Ta6S (space group C2/c), at 300 K
functional: r²SCAN
50% thermal conductivity accumulation frequency at 100 nm grain size: 67 cm-1
90% thermal conductivity accumulation frequency at 100 nm grain size: 178 cm-1

monoclinic Ba2S2Se2Sn (space group P21/m), at 300 kelvin
functional: r2SCAN+rVV10
50% thermal conductivity accumulation frequency at 100 nm grain size: 32 cm-1
90% thermal conductivity accumulation frequency at 100 nm grain size: 179 cm-1

rhombohedral CrF6In (space group R-3), at 300 kelvin
functional: r2SCAN+U
50% thermal conductivity accumulation frequency at 100 nm grain size: 65 cm-1
90% thermal conductivity accumulation frequency at 100 nm grain size: 186 cm-1

NaCdVO4 (space group Cmcm), at 300 K
functional: r²SCAN
50% thermal conductivity accumulation frequency at 100 nm grain size: 73 cm-1
90% thermal conductivity accumulation frequency at 100 nm grain size: 342 cm-1

rhombohedral B6C (space group R-3m), at 300 kelvin
functional: r²SCAN
50% thermal conductivity accumulation frequency at 100 nm grain size: 260 cm-1
90% thermal conductivity accumulation frequency at 100 nm grain size: 476 cm-1

tetragonal Li6N4W (space group P42/nmc), at 600 kelvin
functional: r²SCAN
50% thermal conductivity accumulation frequency at 100 nm grain size: 89 cm-1
90% thermal conductivity accumulation frequency at 100 nm grain size: 392 cm-1

cubic Si64Zn (space group P-43m), at 600 kelvin
functional: r²SCAN
50% thermal conductivity accumulation frequency at 100 nm grain size: 140 cm-1
90% thermal conductivity accumulation frequency at 100 nm grain size: 306 cm-1

tetragonal CrIrO6Sn (space group P42nm), at 300 kelvin
functional: r2SCAN+U
50% thermal conductivity accumulation frequency at 100 nm grain size: 108 cm-1
90% thermal conductivity accumulation frequency at 100 nm grain size: 223 cm-1

Rb2LiVS4 (space group Fddd), at 300 K
functional: r2SCAN+rVV10
50% thermal conductivity accumulation frequency at 100 nm grain size: 54 cm-1
90% thermal conductivity accumulation frequency at 100 nm grain size: 447 cm-1

trigonal BaFeO6Rh (space group P312), at 300 kelvin
functional: r2SCAN+U
50% thermal conductivity accumulation frequency at 100 nm grain size: 74 cm-1
90% thermal conductivity accumulation frequency at 100 nm grain size: 268 cm-1

monoclinic AsIn3P2 (space group Cc), at 600 kelvin
functional: r2SCAN+rVV10
50% thermal conductivity accumulation frequency at 100 nm grain size: 50 cm-1
90% thermal conductivity accumulation frequency at 100 nm grain size: 113 cm-1

tetragonal BaMn2Sb2 (space group I4/mmm), at 300 kelvin
functional: r2SCAN+rVV10
50% thermal conductivity accumulation frequency at 100 nm grain size: 55 cm-1
90% thermal conductivity accumulation frequency at 100 nm grain size: 126 cm-1

orthorhombic CrO3Sm, at 600 kelvin
functional: r2SCAN+U
50% thermal conductivity accumulation frequency at 100 nm grain size: 72 cm-1
90% thermal conductivity accumulation frequency at 100 nm grain size: 300 cm-1

monoclinic InLiMo2O8 (space group C2/c), at 600 kelvin
functional: r²SCAN
50% thermal conductivity accumulation frequency at 100 nm grain size: 78 cm-1
90% thermal conductivity accumulation frequency at 100 nm grain size: 540 cm-1

hexagonal AcCl3 (space group P63/m), at 600 kelvin
functional: r2SCAN+rVV10
50% thermal conductivity accumulation frequency at 100 nm grain size: 44 cm-1
90% thermal conductivity accumulation frequency at 100 nm grain size: 127 cm-1

rhombohedral AuCrF6 (space group R-3), at 300 kelvin
functional: r2SCAN+U
50% thermal conductivity accumulation frequency at 100 nm grain size: 58 cm-1
90% thermal conductivity accumulation frequency at 100 nm grain size: 127 cm-1

hexagonal MnMoSe4 (space group P-6m2), at 300 kelvin
functional: r2SCAN+rVV10
50% thermal conductivity accumulation frequency at 100 nm grain size: 79 cm-1
90% thermal conductivity accumulation frequency at 100 nm grain size: 129 cm-1

orthorhombic MnS3Sn (space group Pnma), at 300 kelvin
functional: r2SCAN+rVV10
50% thermal conductivity accumulation frequency at 100 nm grain size: 86 cm-1
90% thermal conductivity accumulation frequency at 100 nm grain size: 194 cm-1

monoclinic Ba2Cd2Sb3 (space group C2/m), at 300 kelvin
functional: r2SCAN+rVV10
50% thermal conductivity accumulation frequency at 100 nm grain size: 34 cm-1
90% thermal conductivity accumulation frequency at 100 nm grain size: 80 cm-1

trigonal CoF6SrZn (space group P-31c), at 300 kelvin
functional: r2SCAN+U
50% thermal conductivity accumulation frequency at 100 nm grain size: 58 cm-1
90% thermal conductivity accumulation frequency at 100 nm grain size: 147 cm-1

tetragonal Nb3Si, at 300 kelvin
functional: r²SCAN
50% thermal conductivity accumulation frequency at 100 nm grain size: 88 cm-1
90% thermal conductivity accumulation frequency at 100 nm grain size: 153 cm-1

Ca7SnN6 (space group Ibam), at 600 K
functional: r²SCAN
50% thermal conductivity accumulation frequency at 100 nm grain size: 67 cm-1
90% thermal conductivity accumulation frequency at 100 nm grain size: 260 cm-1

cubic Ba2IrO6Yb (space group Fm-3m), at 600 kelvin
functional: r²SCAN
50% thermal conductivity accumulation frequency at 100 nm grain size: 99 cm-1
90% thermal conductivity accumulation frequency at 100 nm grain size: 277 cm-1

monoclinic KNbNd2O6 (space group C2/m), at 300 kelvin
functional: r²SCAN
50% thermal conductivity accumulation frequency at 100 nm grain size: 63 cm-1
90% thermal conductivity accumulation frequency at 100 nm grain size: 226 cm-1